Calculations on a near-interface Si dangling bond (three Si–C back bonds) in Al₂O₃/4H-SiC(0001) after F addition (4H-SiC(0001) Si-face/Al₂O₃, interface no. 1, 0.9 Å on the semiconductor side) with HSE06 hybrid DFT (remark: one site in one model; the site was built around H, so may be tight; a lower structure may be missing; not checked against measurements) yield a binding energy (positive if bound) relative to interstitial F 4.8 Å into the 4H-SiC (Fermi level at the VBM of 4H-SiC) of 4.95 eV.